First-principles data

NaZn2Cr2O10H3 [C2/m, #12] by the Bethe-Salpeter equation (on r2SCAN's bands) -> binding energy of the lowest singlet exciton by the Bethe-Salpeter equation 1.585 eV, height of the first bright exciton above the lowest singlet 420 meV, separation of the lowest singlet from the first that isn't dark 17 meV, total oscillator strength of the first bright exciton 0.34 per nm³, best-polarised oscillator strength of the first bright exciton 1.0 per nm³, height of the lowest singlet exciton above the lowest triplet 396.9 meV
rock-salt cobalt(II) oxide by r2SCAN+U -> net magnetic moment 0.00 μB per atom
Cs3K7Zn4Sn4Te17 [R3m, #160] by r2SCAN+rVV10 -> net magnetic moment 0.00 μB per atom
Y3C4I2 [C2/m, #12] by r2SCAN+D4 -> density 4.97 g/cm³, energy above competing phases 45 meV/atom, states at Fermi level 0.20 per eV per atom
Ti2TaRe3 [P4/mmm] by r2SCAN, with independent particles -> film's extinction coefficient k at 365 nm 2.67, film's refractive index n at 365 nm 4.16
Rb2Pt [Fm-3m, #225] by G0W0 from r2SCAN (with r2SCAN's spin-orbit coupling added) -> calculated least direct gap by G0W0 with spin-orbit coupling 2.51 eV, calculated excess of the least direct gap over the band gap by G0W0 with spin-orbit coupling 0.07 eV
RbBaSr3MgSbTe4 [P4/nmm, #129], temperature: 300 by DFT (r2SCAN) -> lattice thermal conductivity in its best direction at 300 K by the Boltzmann equation in r2SCAN 4.02 W/(m K), mean lattice thermal conductivity with one isotope of each element at 300 K by the Boltzmann equation in r2SCAN 3.11 W/(m K), share of the heat-carrying phonons' scattering that is by four-phonon collisions at 300 K by the Boltzmann equation in r2SCAN 13.3 %, free path beyond which half of the heat is carried at 300 K by the Boltzmann equation in r2SCAN 23.1 nm, lattice thermal conductivity along a at 300 K by the Boltzmann equation in r2SCAN 4.02 W/(m K), lattice thermal conductivity along b at 300 K by the Boltzmann equation in r2SCAN 4.02 W/(m K)
Pt3Se4 [R-3m, #166] by r2SCAN+D4 -> calculated band gap 0.00 eV
L21 AgAuZn2(331) by DFT (r2SCAN) -> work function 4.46 eV
Be2SnSiP4 [I-4] by Boltzmann equation in r2SCAN -> share of the lattice thermal conductivity that is tunnelling between modes at 300 K by the Boltzmann equation in r2SCAN 0.19 %, ratio of the best direction's lattice thermal conductivity to the worst's at 300 K by the Boltzmann equation in r2SCAN 1.25, lattice thermal conductivity in its worst direction at 300 K by the Boltzmann equation in r2SCAN 36.88 W/(m K), mean width of the phonons, as a share of their frequency, at 300 K by the Boltzmann equation in r2SCAN 0.32 %, mean lattice thermal conductivity in r2SCAN at 300 K 43.1 W/(m K)
CuPd3O4 [Pnnm, #58] by r2SCAN+U -> energy above competing phases 3 meV/atom
K3Y2ScS6 [C2/m, #12] by Meep, on r2SCAN with the gap of HSE06 -> wire-grid extinction ratio at 193 nm 39.5 dB, wire-grid transmittance at 193 nm 28 %
CuAlSi2P4 [I-4, #82] by hybrid DFT (HSE06) -> calculated least direct gap 1.66 eV, density 3.03 g/cm³, energy above competing phases -11 meV/atom
MnP-type tungsten phosphide(011) by DFT (r2SCAN) -> surface energy 1.72 J/m²
Sc2ZrS5 [C2/m, #12] by a learned potential, Reuss's bound at 300 K, on a structure that the potential relaxed and DFT didn't -> Reuss bulk modulus at 300 K by a learned potential 49.8 GPa
Magnéli phase Ti7O13 by r2SCAN+U -> lowest optical vibration 103 cm⁻¹
RbInSn3Ge2 [Cmc2_1, #36], temperature: 300, bands: hse06, doping: 19 by Boltzmann transport with scattering in proportion to the density of states (r2SCAN's bands fitted to HSE06's, with spin-orbit coupling) -> Seebeck coefficient with 10¹⁹ electrons per cm³ at 300 K, with scattering in proportion to the density of states -80 μV/K, Seebeck coefficient with 10¹⁹ holes per cm³ at 300 K, with scattering in proportion to the density of states 154 μV/K
NaBiMo2O6 [Fm-3m, #225] by DFT (r2SCAN) -> bulk modulus 202 GPa
CsAcS2 [R-3m, #166] by hybrid DFT (HSE06) -> calculated least direct gap 3.68 eV, calculated band gap with spin-orbit coupling 3.50 eV
In3AsSe3 [Cm, #8] by HSE06 with spin-orbit coupling where it matters, at 300 K -> density-of-states mass of the electrons in HSE06 0.12 mₑ
Pd3Pb2S2(001) [Pmmn, #59] by DFT (r2SCAN) -> work function 4.49 eV
W2RhPt3 [C2, #5] by the Boltzmann equation for a metal (r2SCAN, scaled by Ziman's formula, with PBEsol's spin-orbit correction) -> phonon-limited resistivity at 77 K by Ziman's formula in r2SCAN, with any correction for spin-orbit coupling 2.17 μΩ cm
YWB4 [Pbam] by r2SCAN+rVV10, without spin-orbit coupling, over all directions -> mean electron effective mass 0.51 electron masses
TmTh2Pt2AgPbSn2 [P3m1, #156] by HSEsol (remark: 4f levels left out) -> calculated band gap 0.55 eV